{"compound": "C2H2 adsorbed on the α-quartz SiO2 (0001) surface (9.7 geminal silanols nm⁻²)", "system": "0.70 intact molecules per nm²", "method": "r2SCAN+rVV10", "deformation energy of the surface [eV]": 0.02, "distortion energy of the adsorbate, E_dist,ads [eV]": 0.00, "interaction energy (E_int) of the distorted fragments, adsorbate and surface [eV]": -0.27, "non-local van der Waals contribution to the adsorption energy [eV]": -0.12, "ΔZPE of adsorption [eV]": 0.03, "ω_max of the adsorbate (harmonic) [cm-1]": 3501}
{"compound": "CF2 on the aminated (001) surface of monoclinic HfO2, carrying 3.8 bridging NH2 and 3.8 bridging OH groups per nm²", "system": "0.95 intact molecules per nm²", "method": "r2SCAN+rVV10", "remark": "the surface is metastable, as it has a lower form; at best metastable, as a reacted form is lower in r2SCAN+rVV10; a bond of the surface opens", "deformation energy of the surface [eV]": 1.27, "distortion energy of the adsorbate, E_dist,ads [eV]": 0.22, "interaction energy (E_int) of the distorted fragments, adsorbate and surface [eV]": -2.99, "non-local van der Waals contribution to the adsorption energy [eV]": -0.16, "ΔZPE of adsorption [eV]": 0.11, "ω_max of the adsorbate (harmonic) [cm-1]": 1112}
{"compound": "hexafluorobutadiene adsorbed on Si(110), with one H on each top Si atom", "system": "coverage 0.80 per nm², intact", "method": "r2SCAN+rVV10", "deformation energy of the surface [eV]": 0.00, "distortion energy of the adsorbate, E_dist,ads [eV]": 0.00, "interaction energy (E_int) of the distorted fragments, adsorbate and surface [eV]": -0.33, "non-local van der Waals contribution to the adsorption energy [eV]": -0.24}
{"compound": "CN on hydroxylated α-Al2O3(0001) with 15.3 bridging OH per nm²", "system": "0.73 intact molecules per nm²", "method": "r2SCAN+rVV10", "deformation energy of the surface [eV]": 0.26, "distortion energy of the adsorbate, E_dist,ads [eV]": 0.01, "interaction energy (E_int) of the distorted fragments, adsorbate and surface [eV]": -1.44, "non-local van der Waals contribution to the adsorption energy [eV]": -0.14, "ΔZPE of adsorption [eV]": 0.05, "ω_max of the adsorbate (harmonic) [cm-1]": 2051}